DFT results

Ta2CuCS2 (P3m1) by r2SCAN -> V/N 14.6 Å³ per atom
Ta₂MoW₃ intermetallic (Cmmm, no. 65) by PBEsol -> room-temperature resistivity 5.3 uOhm cm
rubidium gold bromide (Rb₂AuBr) (R3̄m, no. 166) by PBEsol (remark: without LO-TO splitting) -> highest Γ-point phonon frequency 90 cm-1
tin lead silicide (SnPb₇Si₄) (P1, no. 1) by r²SCAN+rVV10 (remark: doubtful: it includes the strain energy of another functional's geometry) -> heat of formation 0.26 eV/atom
In2S3 (C2/m) by HSE06+D3(BJ) -> theoretical VBM–CBM gap 1.73 eV; vs lab value: In2S3 (β, I41/amd): band gap 2.1 eV (indirect)
NiSn4 (I4/mmm) by PBEsol -> DOS near EF (about ±0.2 eV) 0.483 states/eV per atom
Al₄PAs₂Sb (I4̄, no. 82) by optB88-vdW (remark: doubtful: it includes the strain energy of another functional's geometry) -> heat of formation -0.51 eV/atom
FeGa intermetallic (Pm3̄m, no. 221) by r2SCAN (remark: without LO-TO splitting) -> highest Γ-point phonon frequency 241 cm-1
platinum nickel telluride (PtNiTe₄) (P2/m, no. 10) by vdW-DF-C09 (remark: without LO-TO splitting) -> highest Γ-point phonon frequency 231 cm-1
In3Al5P6As2 (R3m) by PBEsol -> heat of formation -0.38 eV/atom
barium iridium oxide (BaIr₂O₆) (P3̄1m, no. 162) by PET-OMat-S (machine-learned potential) -> V/N 15.7 Å³ per atom
Ti₄Ni₄In₂BiSb (I4̄, no. 82), -0.5% biaxial strain in the (001) plane by SOGGA11 -> V/N 18.5 Å³ per atom
MgY₂SiO₆ (R3̄, no. 148) by LDA -> modulus of rigidity (Hill average) 77.46 GPa, E_VRH 204.6 GPa, elastic constant C11 344.4 GPa, elastic constant C12 140.1 GPa, elastic constant C13 94.70 GPa, elastic constant C33 365.8 GPa
magnesium zinc cadmium sulfide (MgZn₅CdS₇) (Cm, no. 8) by HSE06 -> lowest optical-branch frequency at the BZ center (negative for an imaginary mode) 44.06 cm-1
Sr2CuAg (P4/mmm) by PBEsol -> DOS near EF (about ±0.2 eV) 0.757 states/eV per atom, average Fermi velocity 4.851 10⁵ m/s, modulus of rigidity (Hill average) 17.96 GPa, E_VRH 45.73 GPa, elastic constant C11 56.01 GPa, elastic constant C12 21.58 GPa
BaCdAl (I4/mmm) by HSE06 -> lowest optical-branch frequency at the BZ center (negative for an imaginary mode) 68.21 cm-1